Computed values

| crystal | case | theory | result |
|---|---|---|---|
| F-Si(100) surface (2×1, 1 F on each dimer atom) | etch step (*O)(*Si)(*SiF)SiF + HF(g) → (*O)(*Si)SiF2 + *SiHF (HF breaking the Si-Si dimer bond; O inserted in one of its back bonds), 1.18 nm² surface cell | r²SCAN+rVV10 | zero-point correction to the activation barrier (from the adsorbed state) -0.07 eV; zero-point correction to the transition-state energy (relative to the separated reactants) -0.03 eV; zero-point correction to the adsorption energy before reaction 0.04 eV; zero-point correction to the reaction energy (from the separated reactants to the product) 0.05 eV |
| hydroxylated α-quartz SiO2(0001) surface with a geminal silanol density of 9.7 OH/nm² | etch step (*O)2Si(OH)2 + HF(g) + H2O(g) → (*O)2SiF(OH) + H2O(g) + H2O(g) (HF replacing OH, with H2O as the proton's relay), 1.44 nm² surface cell | r²SCAN+rVV10 | zero-point correction to the activation barrier (from the adsorbed state) 0.01 eV; zero-point correction to the transition-state energy (relative to the separated reactants) 0.20 eV; zero-point correction to the co-adsorption energy of both molecules before reaction 0.19 eV; zero-point correction to the reaction energy (from the separated reactants to the separated products) 0.00 eV |